Computed values

formula; symmetry; method; result
ordered In0.2Ga0.7Al0.1As; P1; HSE06; calculated band gap with spin-orbit coupling 1.22 eV
Y2Ti(AsF6)4F6; C2/m; r²SCAN; formation energy -2.90 eV per atom